r2SCAN+rVV10 predicts that the etch step H2O2(g) → H2O (near the surface, with no covalent bond to it) + O (on its neighbour Si and the site's own Si), with the surface's Si-Si (the named bond) parted (the first reaction of H2O2 near the Si-Si back bond of (*Si)2SiF2; once the site has reacted with 1 HF) on Si(100)-(2×1):H with one H on each dimer atom (surface unit cell of 1.18 nm²) (remark: not checked against measurements) has a ΔE$_{ads}$ before reaction (negative if bound) of -0.35 eV and a product energy with respect to the separated reactants of -5.64 eV.
r2SCAN+rVV10 gives the reaction AsH3(g) → AsH2* + H* (dissociative adsorption) at the two atoms of one dimer (bare Si and bare Si) on adsorbate-free Si(001)-(2×1) with one Ge atom immediately below the reaction site (surface cell area 2.36 nm²) (remark: not checked against measurements) an adsorption energy of the reactant before it reacts (negative values mean binding) of -1.03 eV and an E$_{rxn}$ (product vs. separated reactants) of -2.55 eV.
RPBE//r2SCAN+rVV10 gives the reaction O-Hf(C5H5)(NMe2)2* + H2O → O-Hf(C5H5)(NMe2)(OH)* + HNMe2 (co-reactant's ligand exchange; following O-H* + HfCp(NMe2)3 → O-Hf(C5H5)(NMe2)2* + HNMe2; the grafted Hf is bonded to one O of the surface) on amorphous Ta$_{2}$O$_{5}$ with 4.7 OH/nm² (surface cell area 1.27 nm²) (remark: not checked against measurements; one patch of a glass that a learned potential made) an adsorption energy of the reactant before it reacts (negative values mean binding) of -0.11 eV and an E$_{rxn}$ at the most stable site found (separated products vs. separated reactants) of -0.86 eV.
HSE06-D3(BJ)//r2SCAN+rVV10 with a ωB97M-V cluster correction gives the etch step (*O)2SiCl2 + HF(g) → (*O)SiCl2F + *OH (HF breaking the Si-O back bond; once the site has reacted with 1 HCl) on amorphous SiO$_{2}$ with a surface OH density of 4.1 nm⁻² (site: Si, initial bonds: O 1.60 Å, O 1.61 Å, Cl 2.02 Å, Cl 2.04 Å, bond broken: 1.61 Å, cell area: 1.45 nm²) (remark: not checked against measurements; one patch of a glass that a learned potential made; one site of one small amorphous model; the surface is metastable, as it has a lower form) a ΔE$_{ads}$ prior to reaction (< 0 when bound) of -0.63 eV and an energy of reaction (infinitely separated reactants to product) of -0.65 eV.
rev-vdW-DF2//r2SCAN+rVV10 gives the reaction O-H* + Hf(NEtMe)4 → O-Hf(NEtMe)3* + HNEtMe (first ligand exchange) on hydroxylated α-Al2O3(0001), with 5.1 terminal OH and 5.1 bridging OH per nm² (1.37 nm² cell) (remark: not checked against measurements) an adsorption energy of the reactant before it reacts (negative values mean binding) of -0.76 eV, an E(separated products) − E(separated reactants) of -1.27 eV, an E$_{rxn}$ at the most stable site found (separated products vs. separated reactants) of -1.34 eV, a pre-desorption reaction energy, from separated reactants to adsorbed products of -1.66 eV and an E$_{des}$ of the gaseous product of 0.40 eV.
RPBE//r2SCAN+rVV10 gives the reaction SiH2(g) → SiH2* (addition to dangling bonds; the Si atom bridges the two sites) at two neighbouring atoms of a step's edge (bare Si and bare Si) on otherwise hydrogen-terminated 4H-SiC(000$\bar{1}$) surface with steps one bilayer high (surface cell area 2.62 nm²) (remark: not checked against measurements; a structure isn't fully relaxed; its electronic state is in doubt; one of the step's bonds has already formed) an adsorption energy of the reactant before it reacts (negative values mean binding) of -2.08 eV.
rev-vdW-DF2//r2SCAN+rVV10 gives the reaction Ge-H* + AlMe2(OiPr) → Ge-AlMe(OiPr)* + CH4 (ligand exchange on a hydrogen-ended surface) on H-terminated Ge(100)-(2×1) with one H per dimer atom (surface cell area 1.28 nm²) (remark: not checked against measurements) an adsorption energy of the reactant before it reacts (negative values mean binding) of -0.54 eV, an E(separated products) − E(separated reactants) of -1.03 eV, a pre-desorption reaction energy, from separated reactants to adsorbed products of -1.20 eV and an E$_{des}$ of the gaseous product of 0.16 eV.
HSE06-D3(BJ)//r2SCAN+rVV10 predicts that the etch step (*N)2(*NH)Si(OH) + HCOOH(g) → (*N)2Si(OCHO)(OH)···*NH2 (HCOOH adding across the Si-N back bond (to *NH)) on (0001) surface of β-Si$_{3}$N$_{4}$ with 6.0 NH$_{2}$ nm⁻² and 6.0 NH nm⁻² (surface unit cell of 1.50 nm²) (remark: not checked against measurements) has a ΔE$_{ads}$ before reaction (negative if bound) of -0.78 eV.